Relaxed structures from a DFT study of these cases:
- an O vacancy with added N near the interface of monoclinic HfO2(001) on amorphous SiO2
- an O vacancy near the interface of monoclinic HfO2(001) on amorphous SiO2

They can include metastable forms and reference structures, such as a clean host or a free molecule. Learned potentials proposed many of the starting structures, and made any amorphous part.

A periodic cell (Hf50NO177Si39, charge +2, net moment 1 μB), relaxed in r2SCAN:
267
Lattice="11.4649 0 0 0.1224 11.5557 0 0 0 26.6217" pbc="T T T"
O 0.517 4.102 0.041
O 10.475 1.855 0.084
O 2.877 8.669 0.075
O 7.925 8.866 0.105
O 3.439 11.341 0.114
O 1.191 6.752 0.209
O 6.105 4.192 0.302
O 2.764 2.316 0.512
O 9.617 5.317 0.528
O 0.582 9.319 0.5
O 7.445 0.281 0.594
Hf 5.677 11.422 0.632
O 5.474 7.036 0.726
Hf 3.562 6.803 0.878
Hf 9.982 9.037 0.946
Hf 0.76 2.256 1.201
Hf 7.723 4.527 1.225
Hf 9.111 0.817 1.374
Hf 4.684 3.216 1.37
Hf 2.383 10.108 1.549
Hf 0.114 5.608 1.562
O 3.571 4.944 1.748
Hf 6.801 8.04 1.669
O 1.167 0.329 1.778
O 8.273 2.718 1.803
O 5.809 9.769 1.89
O 10.615 7.381 2.004
O 5.438 1.474 2.369
O 10.104 10.72 2.391
O 0.885 3.797 2.532
O 7.719 6.198 2.464
O 3.257 8.363 2.577
O 10.787 1.775 2.728
O 8.591 8.698 2.723
O 6.265 4.056 2.822
O 3.798 10.973 2.841
O 1.603 6.291 2.872
O 3.507 2.883 3.223
O 10.29 5.137 3.224
O 8.104 0.579 3.261
O 1.21 9.752 3.287
O 5.855 7.612 3.491
Hf 0.181 0.023 3.635
Hf 7.109 2.313 3.654
Hf 2.591 4.652 3.684
Hf 9.476 6.992 3.689
Hf 4.799 9.371 3.759
Hf 3.939 1.089 4.015
Hf 10.832 3.38 4.126
Hf 1.742 7.956 4.133
Hf 8.638 10.335 4.07
Hf 6.288 5.721 4.153
O 1.899 0.824 4.41
O 8.823 3.045 4.513
O 4.288 5.432 4.486
O 6.618 10.062 4.471
O 11.196 7.586 4.59
O 5.833 1.343 5.046
O 10.507 10.573 5.05
O 1.27 3.667 5.095
O 8.192 5.952 5.119
O 3.615 8.284 5.197
O 11.105 1.494 5.335
O 6.566 3.823 5.386
O 8.916 8.413 5.386
O 4.35 10.74 5.429
O 2.035 6.113 5.46
O 3.553 2.082 5.891
O 8.235 11.359 5.9
O 10.465 4.418 5.953
O 1.338 8.991 5.976
O 5.929 6.643 6.059
Hf 1.553 1.768 6.26
Hf 8.456 4.054 6.324
Hf 10.818 8.655 6.343
Hf 6.261 11.009 6.29
Hf 3.901 6.395 6.375
Hf 9.854 0.448 6.687
Hf 5.273 2.797 6.68
Hf 0.728 5.097 6.774
Hf 7.702 7.346 6.751
Hf 3.069 9.685 6.782
O 2.074 11.455 7.038
O 4.303 4.576 7.137
O 6.711 9.159 7.113
O 8.93 2.255 7.169
O 11.289 6.909 7.282
O 6.147 1.089 7.687
O 1.601 3.393 7.708
O 10.81 10.313 7.662
O 8.565 5.668 7.771
O 3.965 7.965 7.845
O 0.028 1.319 7.934
O 6.986 3.634 7.995
O 2.403 5.962 8.126
O 9.276 8.218 8.082
O 4.745 10.536 8.091
O 8.697 0.071 8.5
O 4.212 2.502 8.475
O 11.089 4.734 8.604
O 1.99 9.344 8.628
O 6.658 7.047 8.678
Hf 7.821 1.872 8.925
Hf 5.706 8.785 8.862
Hf 1.014 11.169 8.867
Hf 3.269 4.24 8.973
Hf 10.205 6.543 9.086
Hf 4.647 0.72 9.277
Hf 0.035 2.915 9.312
Hf 7.16 5.194 9.393
Hf 9.315 9.881 9.367
Hf 2.463 7.593 9.501
O 2.593 0.477 9.585
O 5.093 4.946 9.791
O 9.543 2.405 9.879
O 7.146 9.701 9.877
O 0.553 7.045 10.011
O 11.214 10.161 10.187
O 1.872 3.231 10.295
O 6.467 0.931 10.406
O 8.973 5.388 10.421
O 0.368 1.046 10.557
O 7.272 3.386 10.569
O 4.497 7.929 10.565
O 2.864 5.609 10.76
O 9.713 7.911 10.752
O 4.139 1.994 10.95
N 4.474 10.768 10.966
O 8.993 10.991 11.097
O 11.115 3.899 11.196
O 2.111 8.752 11.325
Hf 2.242 1.414 11.417
Hf 4.815 5.965 11.508
O 6.761 6.122 11.463
Hf 9.114 3.496 11.634
Hf 5.886 2.388 11.835
Hf 0.101 8.132 11.806
Hf 7.178 10.46 11.866
O 3.525 11.163 11.852
Hf 10.763 11.478 11.869
Hf 1.315 4.627 11.976
Hf 3.846 9.146 12.202
Hf 8.467 6.945 12.354
O 7.646 8.695 12.358
O 4.854 4.134 12.648
O 1.476 6.706 12.749
O 11.048 9.753 12.721
O 2.456 3.031 12.813
O 9.806 1.641 12.868
O 1.041 0.486 12.987
O 7.603 2.627 12.967
O 9.163 4.818 13.15
O 10.499 6.868 13.114
O 4.012 7.263 13.114
O 5.307 1.121 13.229
O 5.528 10.091 13.29
O 7.813 0.001 13.37
O 0.28 4.545 13.627
Si 3.636 3.735 13.696
Si 8.416 1.434 13.764
Si 2.653 6.684 13.85
Si 10.449 5.411 13.982
O 2.939 5.13 14.078
O 1.808 9.783 14.207
Si 5.403 11.426 14.263
O 8.215 6.939 14.353
Si 1.028 11.272 14.407
O 10.944 11.091 14.905
O 3.977 11.169 14.947
O 4.104 2.967 14.989
O 2.348 7.43 15.227
O 8.298 1.676 15.374
O 9.097 9.185 15.45
O 6.212 0.163 15.534
O 10.377 5.316 15.584
Si 1.735 8.871 15.602
O 1.624 0.422 15.679
Si 8.364 7.743 15.733
Si 10.437 9.913 15.947
O 0.186 8.814 15.99
Si 6.995 1.331 16.332
O 6.893 7.93 16.339
Si 3.064 11.21 16.269
Si 4.676 3.434 16.456
O 4.702 5.056 16.508
O 6.108 2.687 16.553
O 2.637 9.682 16.668
O 9.189 7.029 16.961
Si 10.328 5.892 17.105
O 10.258 10.541 17.403
O 3.596 0.384 17.52
O 3.571 2.984 17.533
O 0.293 6.545 17.501
O 4.682 7.6 17.509
Si 6.162 8.269 17.728
O 7.3 0.727 17.793
Si 4.297 6.037 17.766
O 6.337 9.858 17.901
O 2.735 5.934 18.106
O 10.052 4.776 18.277
Si 3.177 1.688 18.406
O 1.599 1.616 18.704
Si 1.322 6.367 18.743
Si 7.091 11.006 18.765
O 5.192 5.475 18.99
Si 10.133 10.608 19.017
O 6.736 7.593 19.095
O 8.543 10.579 19.371
O 10.777 0.388 19.49
O 1.485 7.737 19.57
O 4.094 1.713 19.712
Si 10.789 4.417 19.716
O 0.726 5.232 19.726
O 10.887 9.359 19.725
Si 0.454 1.466 19.857
O 11.132 2.863 19.936
Si 6.219 6.304 19.926
O 6.014 11.308 19.928
O 7.472 5.386 20.311
Si 0.829 8.931 20.421
O 1.898 10.16 20.434
Si 4.908 0.751 20.724
O 9.882 4.839 20.991
O 1.242 1.023 21.224
O 5.408 6.697 21.287
O 5.952 1.657 21.546
O 3.737 0.001 21.594
Si 8.396 4.996 21.578
Si 2.253 11.252 21.597
O 5.248 4.121 21.947
O 0.571 8.512 21.977
O 7.801 3.596 22.203
Si 6.306 2.973 22.387
Si 5.03 5.646 22.458
O 8.332 6.205 22.685
O 3.545 5.779 23.028
O 1.742 10.604 23.018
Si 0.755 9.331 23.364
O 5.994 5.853 23.745
O 6.076 2.48 23.926
O 10.781 9.808 23.918
Si 7.386 6.606 23.955
O 7.108 8.167 24.243
O 10.133 0.702 24.306
O 11.248 2.992 24.398
O 1.696 4.723 24.353
Si 3.222 5.185 24.506
O 8.281 10.413 24.48
O 3.527 1.43 24.59
O 1.322 8.396 24.567
O 10.682 5.503 24.751
Si 9.814 10.763 24.77
Si 4.802 2.44 24.892
O 4.124 3.895 24.923
Si 0.323 4.374 25.046
Si 11.086 1.62 25.184
O 8.106 6.019 25.3
Si 7.27 9.418 25.269
O 3.473 6.254 25.643
O 1.116 1.079 25.68
O 5.935 10.206 25.694
Si 9.651 6.215 25.762
Si 2.75 1.104 25.976
O 10.117 7.723 26.003
Si 1.377 8.232 26.167
O 5.199 1.846 26.375
O 9.974 10.773 26.397

A periodic cell (Hf50NO177Si39, charge +2, net moment 1 μB), relaxed in r2SCAN:
267
Lattice="11.4649 0 0 0.1224 11.5557 0 0 0 26.6217" pbc="T T T"
O 0.536 4.107 0.037
O 10.486 1.867 0.08
O 2.895 8.674 0.086
O 7.944 8.873 0.103
O 3.45 11.345 0.102
O 1.203 6.756 0.221
O 6.117 4.189 0.284
O 2.774 2.32 0.501
O 9.652 5.32 0.547
O 0.597 9.331 0.509
O 7.459 0.294 0.584
Hf 5.691 11.431 0.622
O 5.491 7.036 0.73
Hf 3.579 6.811 0.902
Hf 9.999 9.047 0.953
Hf 0.773 2.266 1.198
Hf 7.731 4.54 1.208
Hf 9.123 0.827 1.369
Hf 4.698 3.219 1.355
Hf 2.404 10.123 1.547
Hf 0.134 5.613 1.568
O 3.593 4.945 1.748
Hf 6.82 8.047 1.664
O 1.185 0.342 1.773
O 8.291 2.734 1.788
O 5.827 9.778 1.878
O 10.638 7.393 2.007
O 5.455 1.485 2.349
O 10.123 10.732 2.389
O 0.904 3.806 2.53
O 7.742 6.209 2.454
O 3.28 8.379 2.573
O 10.803 1.787 2.724
O 8.61 8.712 2.719
O 6.283 4.07 2.806
O 3.821 10.99 2.826
O 1.639 6.302 2.862
O 3.525 2.89 3.213
O 10.321 5.155 3.237
O 8.124 0.595 3.254
O 1.232 9.767 3.281
O 5.876 7.628 3.482
Hf 0.205 0.038 3.631
Hf 7.133 2.332 3.64
Hf 2.614 4.659 3.682
Hf 9.498 7.007 3.688
Hf 4.825 9.39 3.748
Hf 3.962 1.102 4.006
Hf 10.85 3.391 4.126
Hf 6.31 5.737 4.141
Hf 1.765 7.97 4.123
Hf 8.662 10.35 4.066
O 1.921 0.838 4.407
O 8.842 3.064 4.505
O 4.311 5.439 4.48
O 6.643 10.086 4.455
O 11.223 7.593 4.584
O 5.852 1.369 5.021
O 10.532 10.589 5.042
O 1.29 3.681 5.089
O 8.215 5.963 5.11
O 3.635 8.302 5.175
O 11.127 1.507 5.329
O 6.589 3.848 5.37
O 8.946 8.424 5.377
O 4.373 10.759 5.41
O 2.057 6.125 5.452
O 3.576 2.113 5.885
O 8.264 11.374 5.9
O 10.487 4.416 5.963
O 5.952 6.669 6.033
O 1.361 9.008 5.958
Hf 1.574 1.792 6.255
Hf 8.477 4.08 6.324
Hf 10.846 8.658 6.336
Hf 6.286 11.024 6.278
Hf 3.923 6.426 6.364
Hf 9.891 0.455 6.678
Hf 5.297 2.84 6.655
Hf 7.722 7.354 6.741
Hf 0.75 5.116 6.772
Hf 3.092 9.699 6.762
O 2.116 11.484 7.036
O 6.755 9.178 7.085
O 8.937 2.259 7.151
O 4.355 4.626 7.154
O 11.293 6.91 7.275
O 6.164 1.138 7.639
O 10.848 10.322 7.642
O 1.624 3.418 7.7
O 8.588 5.681 7.763
O 3.985 8.004 7.801
O 0.065 1.34 7.926
O 6.999 3.666 7.984
O 2.409 5.996 8.108
O 9.313 8.227 8.077
O 4.798 10.563 8.056
O 8.753 0.075 8.518
O 4.228 2.543 8.469
O 11.12 4.756 8.629
O 6.664 7.021 8.645
O 1.989 9.349 8.59
Hf 5.716 8.795 8.826
Hf 7.857 1.87 8.88
Hf 1.042 11.172 8.85
Hf 3.29 4.312 8.976
Hf 10.185 6.535 9.078
Hf 4.619 0.777 9.198
Hf 0.102 2.939 9.328
Hf 7.084 5.197 9.409
Hf 9.352 9.866 9.352
Hf 2.412 7.618 9.518
O 2.671 0.357 9.599
O 7.311 9.566 9.807
O 9.587 2.439 9.851
O 5.088 4.934 9.884
O 0.523 7.114 9.982
O 11.22 10.177 10.178
O 6.442 0.705 10.286
O 1.967 3.25 10.276
O 8.917 5.344 10.399
O 4.568 7.799 10.41
O 0.413 1.04 10.517
O 7.256 3.222 10.521
O 2.882 5.654 10.724
O 9.696 7.864 10.8
N 4.75 9.096 10.865
O 4.26 1.782 10.979
O 11.195 3.866 11.245
O 8.959 10.928 11.185
O 2.142 8.736 11.324
Hf 2.267 1.33 11.431
Hf 9.158 3.59 11.576
O 6.715 6.111 11.572
Hf 7.116 10.362 11.689
Hf 6.084 2.112 11.813
Hf 4.761 5.765 11.752
Hf 0.101 8.14 11.822
Hf 10.764 11.518 11.811
Hf 1.473 4.572 12.03
O 3.078 11.26 12.177
Hf 8.429 6.955 12.441
O 5.037 3.842 12.54
O 7.623 8.733 12.518
O 1.477 6.707 12.689
Hf 3.501 9.509 12.661
O 11.076 9.81 12.704
O 9.633 1.606 12.802
O 2.492 2.88 12.82
O 7.187 0.609 12.937
O 7.592 3.013 13.028
O 5.434 10.544 12.997
O 0.743 0.588 13.084
O 9.32 4.894 13.1
O 4.03 7.436 13.07
O 10.514 6.988 13.245
O 3.256 5.129 13.426
O 4.73 1.605 13.539
Si 3.907 3.202 13.576
Si 8.248 1.666 13.663
O 0.416 4.628 13.682
Si 2.735 6.644 13.702
Si 10.561 5.474 13.996
Si 5.07 0.105 14.184
O 1.724 9.672 14.161
O 8.121 6.854 14.413
Si 0.863 11.196 14.378
O 3.953 10.855 14.885
O 10.854 10.947 15.009
O 3.832 3.309 15.144
O 2.357 7.286 15.142
O 8.192 1.633 15.283
O 6.049 0.294 15.427
Si 1.666 8.693 15.547
O 1.603 0.308 15.584
O 10.395 5.303 15.591
O 9.001 9.081 15.551
Si 8.271 7.629 15.806
O 0.113 8.599 15.889
Si 10.394 9.732 16
Si 2.991 11.066 16.204
Si 6.885 1.393 16.274
O 6.802 7.828 16.415
O 6.037 2.77 16.464
Si 4.609 3.556 16.53
O 2.519 9.556 16.621
O 4.736 5.158 16.68
O 9.1 6.902 17.019
Si 10.297 5.82 17.126
O 3.549 0.351 17.372
O 10.349 10.304 17.483
O 3.588 2.987 17.631
O 0.226 6.525 17.559
O 4.602 7.693 17.642
O 7.2 0.76 17.719
Si 6.112 8.301 17.785
O 6.329 9.893 17.835
Si 4.251 6.123 17.904
O 2.681 5.955 18.153
Si 3.144 1.615 18.343
O 10.052 4.678 18.277
O 1.566 1.539 18.637
Si 7.067 11.034 18.72
Si 1.261 6.348 18.792
Si 10.127 10.549 19.061
O 5.111 5.599 19.165
O 6.703 7.692 19.175
O 8.523 10.624 19.31
O 10.776 0.345 19.465
O 1.408 7.719 19.611
O 4.028 1.552 19.662
Si 10.775 4.354 19.73
Si 0.461 1.414 19.833
O 0.698 5.191 19.762
O 11.144 2.809 19.948
O 10.808 9.343 19.898
O 6.029 11.28 19.928
Si 6.217 6.403 20.027
O 7.477 5.461 20.33
Si 0.789 8.901 20.495
O 1.876 10.114 20.461
Si 4.886 0.695 20.716
O 9.86 4.785 20.993
O 1.269 0.99 21.192
O 5.483 6.789 21.429
O 5.881 1.688 21.492
Si 8.382 4.986 21.585
Si 2.256 11.217 21.605
O 3.869 11.491 21.615
O 5.237 4.171 21.947
O 0.59 8.463 22.046
O 7.767 3.575 22.158
Si 6.264 2.983 22.354
Si 5.05 5.678 22.524
O 8.34 6.158 22.732
O 1.738 10.6 23.034
O 3.557 5.822 23.063
Si 0.765 9.323 23.404
O 6.009 5.811 23.824
O 6.049 2.471 23.886
O 10.792 9.806 23.944
Si 7.398 6.58 24.001
O 10.137 0.706 24.305
O 1.696 4.738 24.344
O 7.126 8.148 24.255
O 11.259 2.995 24.394
Si 3.22 5.195 24.525
O 8.291 10.409 24.475
O 3.518 1.43 24.576
O 1.344 8.393 24.595
O 10.685 5.504 24.755
Si 9.819 10.77 24.778
Si 4.793 2.439 24.875
O 4.117 3.895 24.918
Si 0.33 4.378 25.045
Si 11.094 1.623 25.181
Si 7.284 9.413 25.268
O 8.119 6.016 25.355
O 1.12 1.076 25.675
O 3.476 6.247 25.673
O 5.949 10.203 25.688
Si 9.675 6.22 25.785
Si 2.753 1.105 25.969
O 10.136 7.73 26.01
Si 1.395 8.236 26.191
O 5.205 1.846 26.352
O 9.98 10.786 26.403

A periodic cell (Hf50NO177Si39, charge +2, net moment 1 μB), relaxed in r2SCAN:
267
Lattice="11.4649 0 0 0.1224 11.5557 0 0 0 26.6217" pbc="T T T"
O 0.534 4.092 0.038
O 10.486 1.85 0.089
O 2.895 8.655 0.073
O 7.949 8.859 0.105
O 3.445 11.33 0.088
O 1.201 6.743 0.214
O 6.126 4.169 0.294
O 2.774 2.307 0.496
O 9.651 5.305 0.544
O 0.598 9.318 0.491
O 7.453 0.287 0.585
Hf 5.687 11.414 0.628
O 5.495 7.029 0.715
Hf 3.584 6.796 0.89
Hf 10.005 9.03 0.951
Hf 0.776 2.252 1.199
Hf 7.741 4.519 1.215
Hf 9.122 0.805 1.37
Hf 4.699 3.2 1.353
Hf 2.402 10.107 1.529
Hf 0.136 5.598 1.563
Hf 6.831 8.021 1.66
O 1.194 0.332 1.78
O 8.302 2.717 1.806
O 3.605 4.933 1.751
O 5.852 9.759 1.885
O 10.647 7.378 2.012
O 5.462 1.475 2.357
O 10.125 10.715 2.392
O 0.904 3.792 2.53
O 7.748 6.19 2.456
O 3.282 8.366 2.561
O 10.813 1.766 2.739
O 8.618 8.689 2.723
O 6.292 4.052 2.818
O 3.834 10.977 2.79
O 1.644 6.284 2.859
O 3.504 2.86 3.197
O 10.317 5.132 3.231
O 8.116 0.569 3.251
O 1.225 9.742 3.253
O 5.868 7.597 3.471
Hf 0.213 0.015 3.634
Hf 7.14 2.313 3.649
Hf 2.618 4.639 3.676
Hf 9.506 6.987 3.69
Hf 4.829 9.37 3.726
Hf 3.969 1.078 3.998
Hf 10.857 3.377 4.131
Hf 6.317 5.719 4.145
Hf 1.772 7.958 4.109
Hf 8.672 10.332 4.065
O 1.934 0.77 4.447
O 8.853 3.026 4.53
O 4.316 5.407 4.489
O 6.656 10.032 4.47
O 11.233 7.572 4.593
O 5.855 1.34 5.028
O 10.534 10.578 5.044
O 1.297 3.661 5.092
O 8.216 5.949 5.111
O 3.638 8.279 5.165
O 11.149 1.495 5.354
O 6.599 3.821 5.385
O 2.059 6.114 5.449
O 8.961 8.409 5.383
O 4.372 10.746 5.357
O 3.586 2.116 5.858
O 10.49 4.429 5.947
O 1.362 9.064 5.91
O 8.273 11.376 5.89
O 5.953 6.659 6.037
Hf 1.598 1.774 6.269
Hf 8.486 4.069 6.331
Hf 10.859 8.65 6.329
Hf 6.293 11 6.26
Hf 3.927 6.391 6.356
Hf 9.886 0.459 6.688
Hf 5.301 2.808 6.666
Hf 7.722 7.356 6.748
Hf 3.107 9.691 6.732
Hf 0.756 5.096 6.771
O 6.784 9.167 7.127
O 9.004 2.28 7.206
O 4.37 4.589 7.151
O 2.229 11.525 7.166
O 11.321 6.91 7.281
O 10.88 10.329 7.64
O 6.234 1.13 7.653
O 1.629 3.393 7.697
O 8.577 5.685 7.764
O 3.983 8 7.78
O 4.852 10.567 7.92
O 0.083 1.294 7.964
O 7.021 3.648 8
O 2.435 5.96 8.098
O 9.32 8.233 8.078
O 8.726 0.055 8.501
O 4.187 2.468 8.459
O 1.949 9.284 8.513
O 11.113 4.716 8.605
O 6.658 7.052 8.66
Hf 5.666 8.771 8.843
Hf 1.014 11.084 8.837
Hf 7.91 1.898 8.943
Hf 3.323 4.265 8.98
Hf 10.216 6.535 9.081
Hf 4.819 0.723 9.196
Hf 0.142 2.921 9.336
Hf 7.131 5.197 9.406
Hf 9.296 9.866 9.374
Hf 2.458 7.583 9.492
O 5.105 4.995 9.839
O 3.037 11.407 9.843
O 9.655 2.325 9.95
O 7.136 9.629 9.934
O 0.525 7.029 10.023
O 11.174 10.181 10.149
O 6.519 0.851 10.338
O 1.968 3.278 10.279
N 4.066 10.623 10.325
O 8.962 5.364 10.385
O 0.686 0.964 10.511
O 7.303 3.305 10.548
O 4.449 7.931 10.47
O 2.882 5.68 10.711
O 9.675 7.924 10.754
O 4.22 1.799 10.941
O 9.007 11.016 11.131
O 11.182 3.897 11.211
O 1.991 8.842 11.179
O 6.747 6.23 11.506
Hf 9.139 3.595 11.602
Hf 4.786 6.038 11.582
Hf 2.378 1.353 11.689
Hf 10.69 0.064 11.787
Hf 11.514 8.233 11.784
Hf 7.235 10.435 11.815
Hf 5.99 2.17 11.946
Hf 1.389 4.698 11.925
Hf 3.63 9.47 12.099
O 4.982 4.012 12.518
Hf 8.452 6.994 12.464
O 3.002 11.242 12.491
O 1.465 6.833 12.636
O 7.817 8.823 12.608
O 11.019 9.912 12.663
O 9.65 1.7 12.801
O 2.478 3.086 12.82
O 7.278 0.634 12.939
O 3.967 7.607 13.049
O 5.462 10.395 12.956
O 7.571 3.054 13.07
O 9.333 4.933 13.091
O 0.692 0.704 13.153
O 10.506 7.047 13.226
O 4.819 1.402 13.445
Si 3.757 3.767 13.576
O 0.438 4.732 13.641
O 3.221 5.33 13.552
Si 8.271 1.713 13.689
Si 2.67 6.855 13.703
Si 10.565 5.533 13.991
O 1.606 9.752 14.226
Si 5.193 11.524 14.175
O 8.124 6.862 14.42
Si 0.872 11.272 14.439
O 3.939 3.283 15.044
O 4.02 10.812 15.022
O 10.844 11.028 15.054
O 2.268 7.378 15.16
O 6.166 0.173 15.346
O 8.219 1.657 15.301
O 8.962 9.131 15.535
O 1.659 0.387 15.61
O 10.406 5.34 15.579
Si 1.584 8.793 15.58
Si 8.27 7.666 15.804
O 11.503 8.649 15.965
Si 10.344 9.803 16.015
Si 6.893 1.305 16.24
Si 3.005 11.074 16.251
O 6.795 7.816 16.406
O 6.006 2.658 16.465
Si 4.614 3.493 16.498
O 4.74 5.094 16.677
O 2.436 9.604 16.691
O 9.117 6.947 17.008
Si 10.303 5.856 17.121
O 3.543 0.313 17.471
O 3.519 2.943 17.534
O 10.228 10.381 17.493
O 0.243 6.533 17.553
O 4.597 7.639 17.629
O 7.22 0.695 17.693
Si 6.098 8.266 17.78
Si 4.25 6.07 17.895
O 6.312 9.853 17.862
O 2.681 5.916 18.155
O 10.042 4.713 18.269
Si 3.114 1.618 18.357
O 1.537 1.54 18.662
Si 7.041 11.013 18.727
Si 1.27 6.348 18.789
Si 10.074 10.562 19.084
O 5.106 5.55 19.162
O 6.697 7.644 19.162
O 8.476 10.615 19.385
O 10.732 0.349 19.509
O 1.42 7.72 19.608
O 4.007 1.657 19.68
Si 10.763 4.371 19.72
Si 0.423 1.421 19.846
O 0.69 5.2 19.762
O 11.111 2.821 19.936
O 10.796 9.334 19.859
O 5.963 11.313 19.886
Si 6.206 6.364 20.019
O 7.463 5.424 20.335
Si 0.775 8.906 20.472
O 1.847 10.133 20.452
Si 4.852 0.737 20.697
O 9.857 4.799 20.993
O 1.224 1.003 21.214
O 5.472 6.764 21.418
O 5.881 1.675 21.5
Si 8.379 4.973 21.587
Si 2.226 11.232 21.599
O 3.833 11.526 21.59
O 5.243 4.152 21.96
O 0.569 8.471 22.027
O 7.777 3.561 22.171
Si 6.273 2.966 22.361
Si 5.046 5.662 22.522
O 8.33 6.149 22.731
O 1.727 10.597 23.031
O 3.551 5.798 23.06
Si 0.758 9.316 23.391
O 5.998 5.811 23.828
O 6.06 2.454 23.896
Si 7.392 6.57 23.999
O 10.788 9.792 23.953
O 10.13 0.694 24.311
O 1.699 4.704 24.347
O 7.125 8.138 24.259
O 11.244 2.983 24.399
Si 3.221 5.17 24.521
O 8.286 10.401 24.482
O 3.521 1.419 24.571
O 1.341 8.377 24.577
O 10.689 5.494 24.754
Si 9.815 10.757 24.781
Si 4.799 2.422 24.875
O 4.125 3.879 24.926
Si 0.327 4.362 25.044
Si 11.088 1.611 25.185
Si 7.282 9.4 25.272
O 8.118 6.003 25.352
O 1.117 1.068 25.675
O 3.47 6.226 25.669
O 5.946 10.185 25.7
Si 9.673 6.204 25.78
Si 2.752 1.094 25.96
O 10.136 7.713 26.013
Si 1.394 8.219 26.173
O 5.204 1.827 26.357
O 9.975 10.773 26.409
